DFT results

* Al2PSb (space group I-42d): WC calculated widest band gap in the vicinity of the Fermi level 1.133 eV, calculated energy gap between occupied and unoccupied states 1.133 eV
* La-Au compound LaAu₂ (space group Imma), (110) slab, 9.8 Å film: HSE12s calculated energy band gap 0.00 eV
* Pt7Ag2 (space group P-31m): AM05 electronic density of states near the Fermi level (within about 0.4 eV) 1.121 states/eV per atom
* SbTeBr (space group C2/m), neutral Te-on-Br antisite, 36-atom cell: r²SCAN+D3(BJ) average outward movement of the atoms coordinating the defect site -0.131 angstrom, maximum host-atom displacement 0.160 angstrom
* sodium ruthenium fluoride (Na₂RuF₆) (space group P3̄1m), neutral Na vacancy, 27-atom cell: HSE06 electronic density of states near the Fermi level (within about 0.4 eV) 0.157 states/eV per atom, spin polarization around the Fermi energy -100 %, cell spin magnetic moment 7 μ_B, highest spin magnetic moment among all atomic sites 1.548 μ_B
* copper indium antimonide (Cu₄InSb) (space group F4̄3m), neutral Sb-on-Cu antisite, 24-atom cell, from the pure elements: MACE-MPA-0 (machine-learned potential) formation energy 1.16 eV
* Mg-Y-Sc compound MgY₂Sc, thin film exposing the (110) face, about 7 Å thick: PBEsol electronic density of states near the Fermi level (within about 0.2 eV) 1.950 states/eV per atom
* alpha-tungsten(VI) oxide (space group P4/nmm): HSE06 calculated widest band gap in the vicinity of the Fermi level 1.759 eV, calculated energy gap between occupied and unoccupied states 1.759 eV [experimental value: WO3 (P21/c): band gap = 2.75 eV (crystalline)]
* cobalt iodide (CoI₃) (space group C2/m), ultrathin sheet, 3 layers: r²SCAN+rVV10 VBM depth below vacuum 5.73 eV
* Sn₃Si₅Ge₈ (space group R3m), substitutional P on the Ge site (site 4 of 8), 4.17% P: EV93 electronic density of states near the Fermi level (within about 0.4 eV) 0.136 states/eV per atom
* strontium nickel phosphide (SrNi₄P₂) (space group P4₂/mnm), (001) slab, 5.2 Å film: HSE06 (remark: doubtful) electronic density of states near the Fermi level (within about 0.2 eV) 0.357 states/eV per atom
* calcium lanthanum telluride (CaLa₃Te₄) (space group Cmmm): PBEsol electronic density of states near the Fermi level (within about 0.4 eV) 0.604 states/eV per atom
* calcium palladium antimonide (Ca₂Pd₆Sb) (space group C2/m), (001) slab, 12.1 Å film: v2-sregTM work function 4.59 eV
* tin germanide (Sn₂Ge₃) (space group C2/m), substitutional B on the Ge site (site 2 of 3), 1 in 18: PET-OMat-S (machine-learned potential) substitution energy E_sub 1.67 eV
* La-Rh-Au-Ga compound La₂Rh₃AuGa₄ (space group P4̄m2), neutral O interstitial, 30-atom cell: r2SCAN maximum host-atom displacement 0.202 angstrom
* titanium vanadium aluminum nitride (Ti₃VAl₂N₂) (space group P3m1), (112̄0) slab, 5.9 Å film: PBEsol γ_surf 2.48 J/m²
* scandium sulfide (Sc₅S₂) (space group C2/c), (001) slab, 6.2 Å film: HSE06 calculated energy band gap 0.00 eV
* Mg-Pr-Ni compound MgPrNi₄ (space group F4̄3m), neutral Ni-on-Mg antisite, 24-atom cell: PBEsol+SOC electronic density of states near the Fermi level (within about 0.4 eV) 1.857 states/eV per atom, cell spin magnetic moment 3.016 μ_B, highest spin magnetic moment among all atomic sites 1.525 μ_B, maximum magnitude of the site-projected orbital moment 1.406 μ_B
* TiNb2C2 (space group C2/c), (110) surface, 4.4 Å film: HSE06 calculated energy band gap 0.00 eV
* Pd2Au2AgCu2 (space group C2/m), (001) surface, 17.7 Å film: HSE06 (remark: doubtful: it includes the strain energy of another functional's geometry) γ_surf 1.25 J/m²
* Ta-W compound TaW₂ (space group I4/mmm), substitutional Mo on the W site, 1 in 18: PBEsol electronic density of states near the Fermi level (within about 0.4 eV) 0.416 states/eV per atom
* scandium iron silicide (ScFeSi) (space group I4/mmm), (100) slab, 9.6 Å film: PBEsol average distance from each atom to its closest neighbor 2.415 angstrom, vertical distance between the film's topmost and bottommost nuclei 7.685 angstrom, minimum atomic pair distance r_min 2.283 angstrom
* Pt-Ni compound Pt₇Ni₂, thin film exposing the (112̄0) face, about 7 Å thick ({211} on the underlying cubic axes), with Pd for the outermost Pt: r2SCAN magnetization M 0.47 μ_B/atom
* indium gallium arsenide (In₅Ga₃As₈) (space group R3): r2SCAN calculated energy gap between occupied and unoccupied states 0.036 eV
* La-Rh compound La₃Rh₂ (space group R3̄), substitutional Hf on the La site (4-fold site), 1 in 18: r2SCAN unit-cell edge length a 8.942 angstrom, lattice constant c 16.95 angstrom, average distance from the dopant site to its 4 nearest neighbors 2.741 angstrom, lattice volume change on a per-atom basis -1.536 %
* Hf₃ZrSb₂As₂ (space group P3m1), neutral Sb vacancy (next to 6 Hf), 32-atom cell: N12 electronic density of states near the Fermi level (within about 0.4 eV) 0.396 states/eV per atom
* Ti-Nb-V-Sn compound TiNbVSn (space group F4̄3m): SevenNet-l3i5 (machine-learned potential) aggregate compressional wave velocity V_P 4.745 km s⁻¹, polycrystalline transverse sound velocity 1.685 km s⁻¹, Debye temperature Θ_D from the average sound velocity 220.0 K
* Ir-In compound IrIn₂ (space group I4/mcm): PET-MAD-S 1.6 (machine-learned potential) volume 20.0 Å3/atom
* TiPtTe4 (space group P-3m1), neutral Ti vacancy, 24-atom cell, from the pure elements: PET-OMAD-S (machine-learned potential) (remark: doubtful: it includes the strain energy of another functional's geometry) formation energy 3.24 eV
* Mo-Ni compound Mo₆Ni₇ (space group R3̄m), (101̄1) slab, 12.1 Å film: r²SCAN+rVV10 γ_surf 3.32 J/m²
* yttrium gold selenide (Y₆AuSe₅) (space group C2/m): PBEsol Debye temperature Θ_D from the average sound velocity 291.9 K
* ScHfN2 (space group P63/mmc), neutral N vacancy, 32-atom cell, from the pure elements: PBEsol formation energy 3.82 eV